[DFT (r2SCAN)] amorphous In-Zn oxide (In:Zn = 1:3), O atom (bonded to 1 In and 3 Zn; 3.58 Å from the defect) at interstitial H (charge -1; as a hydroxyl; nearest metals Zn at 2.5 Å, In at 2.5 Å, Zn at 2.6 Å, In at 2.7 Å and Zn at 2.7 Å) (remark: such values missed their lab check; a learned potential made the glass; it may ionize in a larger cell; metals trap two of the electrons, and in HSE06 such forms are almost never as stable as charge +1): nuclear quadrupole coupling constant C_Q of ¹⁷O = -2.03 MHz, quadrupole asymmetry parameter η = 0.64
[HSE06 (relaxed in HSE06)] interstitial H in amorphous Sn-Zn-O with an Sn/Zn atomic ratio of 1/1, site-averaged (remark: a learned potential made the glass; not checked against measurements; the RPA puts such levels lower in energy; some of its traps are shallow in r2SCAN, and may ionise in a larger cell): (+/−) CTL below the CBM = -0.62 eV, Ec − E(+1/-1), both charge states taken after any downhill hop = -0.62 eV
[hybrid DFT (HSE06)] beta-gallium oxide, complex formed by O-site C and Ga-site Si (CO–SiGa), charge 0, spin 1/2, on the Ga site with 4 O at a mean 1.84 Å and the O site with 3 Ga at a mean 1.87 Å, about C1 symmetry, nucleus: Ga with 3 O at 1.86 to 1.91 Å and 1 C at 1.89 Å, 1.89 Å from the atom with the most spin: ⁶⁹Ga nuclear quadrupole coupling eQV_zz/h = -42.7 MHz, η = 0.46, Voronoi atomic spin population ρ = 0.010 electrons, Ns↑ − Ns↓ in the atom's PAW sphere = -0.009 electrons, net p-electron spin within the atom's projector augmented-wave sphere = -0.003 electrons, atomic d spin population ρd (PAW sphere) = 0.013 electrons
[DFT (r2SCAN)] oxygen vacancy with added fluorine near the interface between Al₂O₃ and (001) germanium, 0.4 Å into amorphous Al₂O₃ from interface 1, the upper Ge(001) face against Al₂O₃ (remark: one site in one model; one charge is only metastable; includes a wider rearrangement of the stack; its depth differs with its charge; the same calculation in HSE06 missed its lab check): defect level (-1/-2) above EV of germanium = 0.74 eV, defect level (-1/-3) above EV of germanium = 0.64 eV
[DFT (r2SCAN)] O vacancy with added H near the interface of amorphous Al₂O₃ on ZnO(112̄0), 0.5 angstroms inside the Al₂O₃ (amorphous) from interface 1 (remark: one site in one model; a lower structure may be missing; the passivant doesn't stay bonded at the defect; its depth differs with its charge; includes a wider rearrangement of the stack; not checked against measurements): Eb,H (positive if bound) w.r.t. interstitial H 4.2 Å into amorphous Al₂O₃ at EF = EV(ZnO) = -1.25 eV, binding energy of H relative to an interstitial H 4.2 Å into the amorphous Al₂O₃, EF at the ZnO midgap (positive = bound) = -1.25 eV, H binding energy (positive if bound) relative to interstitial H 4.2 Å into amorphous Al₂O₃, Fermi level at the CBM of ZnO = -1.25 eV
[PBE0-D3(BJ) on r2SCAN+rVV10 geometries] Si₄O₅N₂ in the amorphous state, reaction Si-O + HCl → Si-Cl + H-O of one molecule with one Si-O bond, at a typical Si–O–Si linkage of 167°, breaking bond 1.61 Å, target Si bonded to 2 O and 2 N, leaving O to 2 Si (remark: the same calculation in r2SCAN+rVV10 missed its lab check on reaction energies; a learned potential made the glass): ΔEr with respect to the isolated gas molecule and the empty glass host (exothermic if < 0) = 1.10 eV
[DFT (PBEsol)] adsorbate-free Ir(111), band of the umbrella of CH3 bonded to N (mixed with the antisymmetric deformation of CH3 bonded to Si; 2 modes per cell) at the reacting site after the step SiMe3* → SiMe2* + Me* (earlier: SiMe3(NMe2) dissociates at its bond to NMe2), simulation cell of 1.0 nm² (remark: not checked against measurements; the product may have lower forms): IR intensity per cell with the field normal to the surface = 1.4 km/mol
[HSE06 on r2SCAN geometries] non-crystalline In-Zn oxide of metal composition In:Zn = 1:2, Zn atom (bonded to 4 O; 3.40 Å from the defect) at interstitial H (charge +1; as a hydroxyl; nearest metals Zn at 2.5 Å, In at 2.6 Å, Zn at 2.6 Å, Zn at 2.6 Å and In at 3.0 Å) (remark: such values missed their lab check; a learned potential made the glass; includes a lasting rearrangement of the glass): zinc-67 quadrupolar coupling C_Q = 19.5 MHz
[r2SCAN-D4/SMD//B3LYP-D4] Si(OH)₂F-OH + HF + H₃PO₄ in water, Si-O bond cleavage, extra explicit H2O: 3, etchant: 1 mol/L, preassociated, mechanism: associative (remark: this method missed its lab check; in ωB97M-V/SMD it lies below a neighboring minimum, so is no barrier from that side): Gibbs free energy of the second transition state (H transfer) relative to the separated reactants at 25 °C = 11.3 kJ/mol
[LAK on r2SCAN geometries] amorphous oxide with a metal composition of In:Ga:Zn = 1:4:1, O atom (bonded to 1 In, 1 Ga and 1 Zn; 2.90 Å from the defect) at interstitial H (charge -1; as H on metal; nearest metals Ga at 1.7 Å, Zn at 1.9 Å, Ga at 2.5 Å, Ga at 2.6 Å and Ga at 3.2 Å) (remark: such values missed their lab check; a learned potential made the glass; usually not the lowest form at this charge): nuclear quadrupole coupling constant C_Q of ¹⁷O = 3.91 MHz
[harmonic transition-state theory on RPBE//rev-vdW-DF2] Al(CH₃)₂Cl* → Al(CH₃)Cl* + CH₃* on CH₃-precovered (7.8 nm⁻²) Al/Ir-terminated IrAl(110), A = 1.02 nm² (remark: the barrier may be too high, as the path starts above the reactants' lowest state; a structure isn't fully relaxed; may be too fast, as any rise to the separated fragments isn't counted): common logarithm of the reaction probability per surface collision from the gas phase at 300 °C, layer blocking not included = -37.0
[r2SCAN+rVV10//rev-vdW-DF2] the reaction (CH3)2NNH2* → CH3N(CH2)NH2* + H* on Rh(111) precovered with 1.9 (EtCp) per nm², 1.57 nm² cell (remark: the same calculation in rev-vdW-DF2 missed its lab check on clean surfaces' barriers; any barrier to entering the layer is left out; the slab's lower magnetic state isn't used): saddle-point energy with respect to the gaseous reactant = -0.63 eV